Calculated properties

| Crystal | Case | Functional | Mean Nb-Br bond length [Å] | Shortest intermolecular Br-Br contact [Å] |
|---|---|---|---|---|
| bulk solid Nb2Br10 | molecular solid, space group: P-1, formula units per primitive cell: 1 | rev-vdW-DF2 | 2.549 | 3.69 |